Computed values

- LaY3 in P-6m2, hexagonal, in the LaSc3 lattice: GGA-PBEsol calculated band gap 0.00 eV
- Hf2V2CN2 in Imm2, orthorhombic: GGA-PBEsol elastic Debye temperature 523.7 K
- KNa2LaI6 in R3, +1.5% biaxial strain in the (0001) plane: GGA-PBEsol lowest optical phonon at the zone centre (negative if imaginary) 27.83 cm⁻¹, mean electronic relative permittivity 3.515, long-wavelength refractive index (mean over directions) 1.875, birefringence (extraordinary less ordinary index) 0.008
- In5Sb3Te3 in Pmm2, orthorhombic: DFT-LDA energy of formation -0.18 eV per atom
- ZnPbF6 in R-3, rhombohedral: r²SCAN volume 11.5 Å³ per atom
- Ge2S3Te in P3m1: LDA (VWN) density of states within about 0.2 eV of the Fermi level 0.367 states/eV per atom
- BaSrCuO2Se in I4/mmm, tetragonal: DFT-LDA density of states within about 0.4 eV of the Fermi level 0.344 states/eV per atom
- CsRbMg2Cl6 in Fm-3m, cubic: DFT-LDA (remark: doubtful) hole mass (harmonic mean over directions) 1.136 m_e
- ZrNb2N in P4/nmm: PET-OMAD-S (machine-learned potential) volume 15.0 Å³ per atom
- ZrV5O3 in P31m, trigonal, in the ZrAg5O3 lattice: optB88-vdW+SOC largest orbital moment on one atom, in size 0.035 μB
- MnCo2Pb in Fm-3m, cubic: r²SCAN density 11.25 g/cm³, mean distance to the nearest neighbour 2.631 Å, lattice constant a 6.076 Å, mean distance from the Pb site to its 8 nearest neighbours 2.631 Å
- MgCu4Al in F-43m: r²SCAN density 6.336 g/cm³, mean distance to the nearest neighbour 2.556 Å, lattice constant a 6.842 Å, mean distance from the Al site to its 16 nearest neighbours 2.868 Å
- BaZnGa2Al in I-4m2, +2% uniaxial strain along [001]: r²SCAN volume 22.3 Å³ per atom
- zinc-blende aluminum phosphide in F-43m, cubic, -1% strain applied along the [110] axis: r²SCAN density 2.361 g/cm³, mean distance to the nearest neighbour 2.362 Å, shortest distance from P to its first shell of neighbours 2.362 Å, longest distance from P to its first shell of neighbours 2.369 Å, mean transverse strain 0.245 % [experiment: unstrained AlP (cubic, F-43m): density 2.4 g/cm³ (300 K)]
- ScAgZnSn in Pmmm, orthorhombic: HSE bulk modulus 78 GPa
- TaMnIrAl in F-43m, cubic, +1.5% strain applied along the [111] axis: r²SCAN energy relative to the unstrained cell 3.513 meV/atom, uniaxial stress, positive in tension 5.268 GPa
- CoCu7 in Fm-3m: HSE12 (remark: not the ground state) density of states within about 0.2 eV of the Fermi level 0.225 states/eV per atom, spin polarisation near the Fermi level 3.27 %, largest spin moment on one atom 2.065 μB
- Ti3Co2Cu in P4/mmm, tetragonal, +1.5% (001) biaxial strain: DFT-LDA density of states within about 0.2 eV of the Fermi level 1.192 states/eV per atom, largest spin moment on one atom 0.000 μB
- SnZnSe2 in R3m, rhombohedral, under 1 GPa: r2SCAN+rVV10 calculated band gap 0.60 eV
- TiZrNi in I4mm: HSE density of states within about 0.2 eV of the Fermi level 0.923 states/eV per atom, mean Fermi velocity 2.921 10⁵ m/s
- GaAl2As2Sb in Imm2, orthorhombic: GGA-PBEsol shear modulus (Hill average) 36.44 GPa, Young's modulus (Hill average) 92.02 GPa, Poisson's ratio (Hill average) 0.263, Vickers hardness (empirical estimate) 5.502 GPa, longitudinal speed of sound in a polycrystal 5.063 km/s
- Rb3RhH6 in Fm-3m, cubic, -0.8% strain applied along the [110] axis: MVS calculated band gap 3.35 eV
- MgScCu2 in Fm-3m, cubic: HSEsol bulk modulus 85 GPa
- WRu4Al3 in I4/mmm, tetragonal, -1.5% strain applied along the [100] axis: r²SCAN density of states within about 0.2 eV of the Fermi level 0.291 states/eV per atom, uniaxial stress, positive in tension -5.385 GPa
- BaSeI in Immm, orthorhombic: r²SCAN volume 41.7 Å³ per atom
- Hg4SSeTe2 in I-42m, -2.4% uniaxial strain along [110]: BEEF-vdW volume 33.7 Å³ per atom
- SnSi3 in Imm2, +1.6% uniaxial strain along [001], other dimensions held: r2SCAN+rVV10 calculated band gap 0.28 eV
- enargite-type copper thiophosphate, (010) plane strained biaxially by -1.5%, remaining dimensions unchanged: B3PW91 calculated smallest direct gap 2.826 eV
- Pd2GaSi in P4/mmm, tetragonal: r²SCAN energy of formation -0.40 eV per atom
- AgGa2Ge in P4/mmm, tetragonal, in the MgGa2Ge lattice: WC (remark: doubtful) mean Fermi velocity 11.33 10⁵ m/s
- PbMgS2 in R-3m, rhombohedral: MS2 (remark: doubtful: it includes the strain energy of another functional's geometry) energy of formation -1.01 eV per atom
- Mg2ScTaO6 in R3, rhombohedral, +0.75% (0001) biaxial strain: r2SCAN+rVV10 volume 11.0 Å³ per atom